Formula  Case  Method  Remark  Isotropic Se-77 hyperfine coupling of the atom with the most spin (charge state +1) [MHz]
Se-decorated O vacancy near the interface of amorphous SiO2 on amorphous InGaZnO4  0.8 Å into the amorphous InGaZnO4 from interface 1  HSE06  one site in one model; this method missed its lab check  131.5